Computed values

Task: estimate the HSE06 result for TiNiPt2Al2 in Pm, monoclinic.
Answer: theoretical E_gap 0.0 eV

Q: What does GW (G0W0@r2SCAN) give for P replacing O (site 2 of 3) in CsLi2H3O3 in P2_1/m, monoclinic (16.7% P)?
A: The theoretical energy gap between occupied and unoccupied states is 2.837 eV.

Q: What does HSEsol give for a two-dimensional (2D) nanosheet of SnH2F2 in P2_1, monoclinic (1 layer)?
A: The theoretical E_g^dir is 5.772 eV.

Q: What does HSE06 give for the (001) surface of CsAuTe2Se in C2/c (11.4 Å film)?
A: The electron affinity χ is 3.5 eV.

Task: estimate the MS2 result for a neutral Nb-on-Y antisite in Y2TiNbGe2 in P-4m2, tetragonal (24-atom cell, from the pure elements) (remark: doubtful: it includes the strain energy of another functional's geometry).
Answer: E_form 1.4 eV

Q: What does mBJ give for Tl3AsSe3 in R3m, rhombohedral?
A: The theoretical largest energy gap near the Fermi level is 1.308 eV and the theoretical energy gap between occupied and unoccupied states is 1.308 eV.
Experiment gives Tl3AsSe3 (R3m) a band gap of 1.3 eV.

Q: What does r2SCAN+rVV10+SOC give for Ti6ZnTe2 in P-62m, hexagonal?
A: The density of states N(E) averaged over approximately E_F ± 0.2 eV is 0.674 states/eV per atom.

Q: What does OFR2 give for SnGeTe2 in Pmc2_1, orthorhombic (remark: doubtful: it includes the strain energy of another functional's geometry)?
A: The ΔH_f is -0.1 eV/atom.

Q: What does M05-2X give for C replacing O in cubic SrTiO3 in Pm-3m, cubic (1 in 24)?
A: The theoretical largest energy gap near the Fermi level is 4.485 eV, the theoretical energy gap between occupied and unoccupied states is 4.485 eV, the net spin magnetic moment per cell is 2 Bohr magnetons and the largest local magnetic moment (spin contribution) is 0.769 Bohr magnetons.
Experiment gives undoped SrTiO3 (cubic perovskite, Pm-3m) a band gap of 3.2 eV.

Task: estimate the PBEsol result for the (11-20) surface plane of AuIn2SnBi in P3m1, trigonal (6.8 Å film).
Answer: surface energy per unit area 0.5 J m-2

Task: estimate the r2SCAN result for the (110) surface plane of Co8Si in I4/mmm, tetragonal (15.6 Å film).
Answer: density of states N(E) averaged over approximately E_F ± 0.2 eV 0.647 states/eV per atom, spin polarisation in the vicinity of the Fermi level -52.54 % and largest local magnetic moment (spin contribution) 1.923 Bohr magnetons

Q: What does r2SCAN+D3(BJ)-ATM give for Bi substituting for As in La2Pt3As in Fmmm (1 in 6)?
A: The energy of substitution is 1.6 eV.

Q: What does HSE06 give for Ca3RhSn3 in C2/m?
A: The density of states N(E) averaged over approximately E_F ± 0.4 eV is 0.347 states/eV per atom.

Q: What does PBEsol give for MgZnSeTe in R3m?
A: The bulk modulus is 48 GPa.

Task: estimate the PBEsol result for In6Te3SeS4 in P1.
Answer: ΔH_f -0.4 eV/atom

Task: estimate the optB88-vdW result for Bi replacing P (site 3 of 3) in In4P2AsSb in Pmm2, orthorhombic (1 in 8).
Answer: theoretical energy gap between occupied and unoccupied states 0.000 eV

Q: What does EAM (force field) give for Ag12CuAu in Cmmm?
A: The S-wave velocity of the polycrystalline material is 1.721 km s⁻¹ and the Debye temperature from elastic constants is 225.6 K.

Task: estimate the PBEsol result for V4MoMn5 in P4/mmm, tetragonal.
Answer: ΔH_f -0.2 eV/atom

Q: What does r2SCAN give for W substituting for Hf (site 3 of 3) in Hf6VCN6 in I4/mmm (8.33% W)?
A: The unit-cell parameter a is 3.153 Å, the c-axis lattice parameter is 31.69 Å, the ⟨d_NN⟩ (dopant site, 6-fold coordination) is 2.249 Å and the change in cell volume per atom is -0.819 %.

Q: What does PBEsol give for Ca3Rh in Pnma, orthorhombic?
A: The theoretical E_gap is 0.0 eV.

Q: What does PBEsol give for the (110) surface plane of Pb4CdS5 in I4, tetragonal (6.5 Å film)?
A: The surface energy per unit area is 0.3 J m-2.

Q: What does r2SCAN+SOC give for the (010) surface of YCuSTe in P21/c (11.0 Å film) (remark: doubtful: it includes the strain energy of another functional's geometry)?
A: The surface energy per unit area is 0.8 J m-2.

Q: What does LDA give for CrIr in P-6m2, hexagonal?
A: The theoretical E_gap is 0.0 eV.

Task: estimate the r2SCAN+rVV10 result for Re substituting for Ag in AgBC4N4 in P-43m (1 in 4).
Answer: net spin magnetic moment per cell 2 Bohr magnetons and largest local magnetic moment (spin contribution) 0.494 Bohr magnetons